DFT results

## CeAg2I8 (cerium silver iodide) (space group C2/m, No. 12)
r²SCAN+rVV10 results
average volume per atom: 42 A^3/atom

## Rb2PaF7 (rubidium protactinium fluoride) (space group C2/c, No. 15), (001) surface, terminated by F over F and Rb, from the bulk band edges
r²SCAN results
conduction band minimum below the vacuum level: 3.8 eV

## cubic ZnIn2S4, S-on-Zn antisite
r²SCAN with HSE06 band edges results
remark: further charges may be stable
transition level ε(+2/+1) measured from the VBM: 0.67 eV
transition level ε(+2/+1) measured down from the CBM: 1.69 eV
transition level ε(+1/0) measured from the VBM: 0.87 eV
transition level ε(+1/0) measured down from the CBM: 1.49 eV
transition level ε(0/-1) measured from the VBM: 1.58 eV
transition level ε(0/-1) measured down from the CBM: 0.78 eV

## Ba3MgTa2O9 (space group P-3m1), Ba vacancy, site 2d at 1/3 2/3 0.34, in the growth that favours it most
r²SCAN with HSE06 band edges results
remark: further charges may be stable
formation energy in the +2 charge state with the Fermi level at the valence band maximum: 3.31 eV
formation energy in the 0 charge state with the Fermi level at the valence band maximum: 4.17 eV
formation energy in the -1 charge state with the Fermi level at the valence band maximum: 4.37 eV
formation energy in the -2 charge state with the Fermi level at the valence band maximum: 5.25 eV

## Pb0.756Ge0.244Se (space group Fm-3m, No. 225), random alloy
HSE06 results
remark: The cell didn't keep the structure that is given, since the atoms of one kind of site moved 0.10 Å together, so its values are those of a distorted form
calculated energy gap: 1.0 eV

## tetragonal YSi2, dilute Ta solute
r²SCAN results
remark: it replaces Si; with a chemical potential of 0.0 eV for the replaced atom
dissolution energy from the elemental solute: 1.44 eV

## Na3NiH5 (sodium nickel hydride) (space group Cmcm, No. 63), (100) surface, terminated by NaH over NaNiH3, from the bulk band edges
r²SCAN results
conduction band minimum below the vacuum level: 1.2 eV

## O9 P2 Sr2 Ti1 (space group Cc, No. 9), N incorporated on the O sublattice, site at 0.38 0.13 0.29, multiplicity 4, Wyckoff letter a
r²SCAN with HSE06 band edges results
luminescence band width at 300 K for capture of an electron by the defect with charge 0: 0.81 eV

## fluorite CaF2, defect pair of Na incorporated on the Ca sublattice and the H interstitial
HSE06 results
pair binding energy ((Na_Ca-H_i)[+1] from Na_Ca[0] + H_i[+1], positive means attraction): 0.63 eV
pair binding energy ((Na_Ca-H_i)[0] from Na_Ca[-1] + H_i[+1], positive means attraction): 1.07 eV
pair binding energy ((Na_Ca-H_i)[-2] from Na_Ca[-1] + H_i[-1], positive means attraction): -0.34 eV

## Li4Ba (space group P63/mmc), (10-10) surface, ending in 2 Ba over 2 Ba
r²SCAN results
work function: 2.3 eV

## YScN2 (space group R-3m), (21-34) surface, ending in YScN2 over YScN2
r²SCAN results
mean tensile surface stress (τ_11 + τ_22)/2: 0.8 N/m

## O26 Si4 Sr3 Ta6 (space group P-62m, No. 189), Al incorporated on the Si sublattice
HSE06 results
remark: further charges may be stable
transition level ε(0/-1) measured from the VBM: 0.97 eV
transition level ε(0/-1) measured down from the CBM: 3.74 eV

## HoTi2Ga4 intermetallic (space group I4/mmm, No. 139), (100) surface, terminated by 2 Ga over HoTi2
r²SCAN results
work function: 4.5 eV

## stibnite-type BiSbSe3, Sn incorporated on the Bi sublattice, at the chemical potential limit most favorable to the defect
r²SCAN+rVV10 with HSE06 band edges results
remark: further charges may be stable
defect formation energy E^f for a mid-gap Fermi level: 0.38 eV

## ScNiAl2 (space group Cmcm), neutral Ni vacancy, Ni-rich
r²SCAN results
formation energy: 2.3 eV

## m-HfO2, defect pair of C incorporated on the O sublattice and Ta incorporated on the Hf sublattice
r²SCAN results
pair binding energy ((C_O-Ta_Hf)[+4] from C_O[+3] + Ta_Hf[+1], positive means attraction): -0.39 eV
pair binding energy ((C_O-Ta_Hf)[+3] from C_O[+2] + Ta_Hf[+1], positive means attraction): -0.03 eV
pair binding energy ((C_O-Ta_Hf)[+2] from C_O[+1] + Ta_Hf[+1], positive means attraction): 0.36 eV
pair binding energy ((C_O-Ta_Hf)[-1] from C_O[-2] + Ta_Hf[+1], positive means attraction): 1.31 eV
pair binding energy ((C_O-Ta_Hf)[-2] from C_O[-2] + Ta_Hf[0], positive means attraction): 0.45 eV